Calculations on AuSi2Sb3 (Imm2) (temperature: 300) with Boltzmann equation in PET-MAD, on a structure that the potential relaxed and DFT didn't yield a relative coherence contribution to the lattice thermal conductivity at room temperature (BTE, machine-learned potential) of 2.30 %, a relative contribution of four-phonon processes to the scattering of heat-carrying modes at room temperature, from the Boltzmann transport equation with a machine-learned potential of 21.9 %, a mean free path above which phonons carry half of the heat at room temperature (Boltzmann transport, machine-learned potential) of 35.6 nm, a MLIP lattice thermal conductivity in the a direction at room temperature from the phonon BTE of 2.11 W/(m K), a lattice contribution to the thermal conductivity along b at room temperature (Boltzmann transport, ML interatomic potential) of 2.76 W/(m K) and a c-axis phonon thermal conductivity κph at room temperature (Boltzmann transport equation, MLFF) of 2.30 W/(m K).

With Boltzmann equation in PET-MAD, on a structure that the potential relaxed and DFT didn't, we obtain for Ag2CdSiTe4 (I-42m) (temperature: 300) a relative coherence contribution to the lattice thermal conductivity at room temperature (BTE, machine-learned potential) of 6.30 %, a relative contribution of four-phonon processes to the scattering of heat-carrying modes at room temperature, from the Boltzmann transport equation with a machine-learned potential of 20.2 %, a mean free path above which phonons carry half of the heat at room temperature (Boltzmann transport, machine-learned potential) of 64.8 nm, a MLIP lattice thermal conductivity in the a direction at room temperature from the phonon BTE of 1.37 W/(m K), a lattice contribution to the thermal conductivity along b at room temperature (Boltzmann transport, ML interatomic potential) of 1.37 W/(m K) and a c-axis phonon thermal conductivity κph at room temperature (Boltzmann transport equation, MLFF) of 1.26 W/(m K).

Calculations on Au2SnS2 (P21/c) (temperature: 300) with Boltzmann equation in PET-MAD, on a structure that the potential relaxed and DFT didn't yield a relative coherence contribution to the lattice thermal conductivity at room temperature (BTE, machine-learned potential) of 37.00 %, a relative contribution of four-phonon processes to the scattering of heat-carrying modes at room temperature, from the Boltzmann transport equation with a machine-learned potential of 17.0 %, a mean free path above which phonons carry half of the heat at room temperature (Boltzmann transport, machine-learned potential) of 5.0 nm, a MLIP lattice thermal conductivity in the a direction at room temperature from the phonon BTE of 0.24 W/(m K), a lattice contribution to the thermal conductivity along b at room temperature (Boltzmann transport, ML interatomic potential) of 0.28 W/(m K) and a c-axis phonon thermal conductivity κph at room temperature (Boltzmann transport equation, MLFF) of 0.32 W/(m K).

Calculations on tetragonal Rh2RuSi4 (No. 88) (temperature: 300) with Boltzmann equation in PET-MAD, on a structure that the potential relaxed and DFT didn't yield a relative coherence contribution to the lattice thermal conductivity at room temperature (BTE, machine-learned potential) of 4.00 %, a relative contribution of four-phonon processes to the scattering of heat-carrying modes at room temperature, from the Boltzmann transport equation with a machine-learned potential of 4.0 %, a mean free path above which phonons carry half of the heat at room temperature (Boltzmann transport, machine-learned potential) of 58.4 nm, a MLIP lattice thermal conductivity in the a direction at room temperature from the phonon BTE of 9.04 W/(m K), a lattice contribution to the thermal conductivity along b at room temperature (Boltzmann transport, ML interatomic potential) of 9.04 W/(m K) and a c-axis phonon thermal conductivity κph at room temperature (Boltzmann transport equation, MLFF) of 9.74 W/(m K).